DFT results

With HSE06 hybrid DFT, we obtain for Ti2Ag2CoCuAl2 (space group No. 115) a calculated E_gap of 0.00 eV.

With SOGGA, we obtain for Ta3WB4 (space group No. 6) a near-Fermi-level density of states (DOS, window half-width ≈ 0.4 eV) of 0.278 states/eV per atom.

Calculations on ScPd2Ni (space group P4/mmm) (spins alternating (100) planes) with DFT (PBEsol) yield a near-Fermi-level density of states (DOS, window half-width ≈ 0.4 eV) of 0.951 states/eV per atom, a largest on-site spin moment of 0.000 μ_B and an energy with respect to the ferromagnetically initialized state of 0.37 meV per Ni atom.

Calculations on BaCd2P2 (space group P-3m1) (+3% biaxial strain in the (11-20) plane, other dimensions held) with DFT (PBEsol) yield a ΔE vs. the undeformed cell of 17.56 meV per atom and an average in-plane stress (tensile positive) of 3.655 GPa.

Calculations on In2B2PAsSb2 (space group No. 38) with DFT (PBEsol) yield a calculated E_gap of 0.00 eV.

Calculations on Mg2RuH6 (space group Fm-3m) (+2% uniaxial strain along [111]) with DFT (PBEsol) (remark: doubtful: two programs disagree under PBEsol) yield a directional harmonic mean hole mass ⟨1/mh*⟩⁻¹ of 8.525 m₀.

With HSE06+D3, we obtain for SiH3F (fluorosilane) (space group No. 14) a ⟨d⟩ from the Si site to its 3 NNs of 1.474 Å.

Calculations on CuRuAl2 (space group P4/mmm) with DFT-LDA (remark: doubtful: it includes the strain energy of another functional's geometry) yield a heat of formation of -0.46 eV atom⁻¹.

With AM05+SOC, we obtain for CuSiO3 (space group Pmma) (-1.6% biaxial strain in the (001) plane) (remark: not the ground state) a magnetization M of 0.20 μ_B/atom.

Calculations on pyrite platinum pernitride (ε_biax = -0.8% in the (001) plane) with PET-MAD-S 1.6 (machine-learned potential) yield a ΔE vs. the undeformed cell of 2.949 meV per atom and an average in-plane stress (tensile positive) of -6.383 GPa.

Calculations on GdYIn2Al4 (space group No. 123) with DFT (PBEsol) yield a polycrystalline transverse sound velocity of 3.077 km/s and a Debye temperature ΘD from the average sound velocity of 369.0 K.

Calculations on In2Al4N3As3 (space group No. 156) with PET-OMat-S (machine-learned potential) yield a modulus of rigidity (Hill average) of 31.11 GPa, a VRH Young's modulus of 82.92 GPa, a second-order elastic constant C11 of 112.0 GPa, a second-order elastic constant C12 of 53.99 GPa, a second-order elastic constant C13 of 64.30 GPa and a second-order elastic constant C33 of 173.5 GPa.